{"formula": "CdC12N2H10Br2", "sg": "P-1, No. 2", "xc": "HSE06 hybrid DFT", "calculated min. direct gap [eV]": 3.19, "calculated band gap including spin-orbit coupling [eV]": 3.16}